| formula | symmetry | case | method | remark | result |
|---|---|---|---|---|---|
| Hf4SnC2As | P-6m2 | neutral C vacancy, 32-atom cell | MS-B86bl | - | density of states within about 0.4 eV of the Fermi level 0.352 states/eV per atom |
| Ti3Zr4N7 | P-1 | neutral Ti on the Zr site (site 1 of 2), calculated in a cell of 28 atoms | AM05 | - | density of states within about 0.4 eV of the Fermi level 0.403 states/eV per atom |
| Al2GaY | P4/mmm | neutral vacant Al site, calculated in a cell of 32 atoms | r²SCAN+SOC | - | density of states within about 0.4 eV of the Fermi level 0.312 states/eV per atom |
| Zn3La2Ca | P4/mmm | - | LDA | - | density of states within about 0.4 eV of the Fermi level 0.798 states/eV per atom |
| Ba2CaPt7B2 | C2/m | neutral B vacancy, 36-atom cell | rev-vdW-DF2 | - | density of states within about 0.4 eV of the Fermi level 0.331 states/eV per atom |
| Ni3Pd4TiGe4 | P-42m | - | GGA-PBEsol | - | density of states within about 0.4 eV of the Fermi level 0.728 states/eV per atom; spin polarisation near the Fermi level 0.67 %; shear modulus (Hill average) 13.46 GPa; Young's modulus (Hill average) 39.34 GPa; elastic constant C11 217.1 GPa; elastic constant C12 120.3 GPa |
| Sn2Ni9Sb | P4/mmm | Pt dopant on a Ni site (site 4 of 4), substituted fraction x = 1/36 | GGA-PBEsol | - | density of states within about 0.4 eV of the Fermi level 0.601 states/eV per atom |
| δ-Al3Pd2 | - | Zr dopant on an Al site (6-fold site), dopant: Zr, 3.7% | optB88-vdW | - | density of states within about 0.4 eV of the Fermi level 0.252 states/eV per atom |
| monoclinic V6C5 | C2/m | neutral vacant C site (site 2 of 3), calculated in a cell of 33 atoms | HSE06 | - | density of states within about 0.4 eV of the Fermi level 0.385 states/eV per atom |
| NbZnF6 | Immm | - | r²SCAN | doubtful: the average over energy may be far from the value at the Fermi level itself, and can even change the other way | density of states within about 0.4 eV of the Fermi level 1.022 states/eV per atom |
| AgIrMo5Ti | Pmm2 | - | TM | - | density of states within about 0.4 eV of the Fermi level 0.990 states/eV per atom |
| CdPt5P | P4/mmm | Ga dopant on a Cd site, substituted fraction x = 1/4 | optB88-vdW | - | density of states within about 0.4 eV of the Fermi level 0.391 states/eV per atom |
| YPd6Ga4 | P-6m2 | neutral Ga vacancy (9-fold site), 33-atom cell | r²SCAN | - | density of states within about 0.4 eV of the Fermi level 0.381 states/eV per atom |
| Zn3NbZr4 | P4/mmm | Na dopant on a Zr site (next to 4 Nb, 4 Zn and 6 Zr), dopant: Na, 6.25% | HSE06 | doubtful: it relaxed to a cell whose proportions differ from the given one's by over 8% | density of states within about 0.4 eV of the Fermi level 0.581 states/eV per atom |
| NbTaSi3C5 | P3m1 | neutral Ta on the Nb site, calculated in a cell of 40 atoms | HSE06 | - | density of states within about 0.4 eV of the Fermi level 0.235 states/eV per atom |
| SnPtPd | P-62m | Bi dopant on a Sn site (next to 6 Pd and 3 Pt), substituted fraction x = 1/9 | LDA | - | density of states within about 0.4 eV of the Fermi level 0.255 states/eV per atom |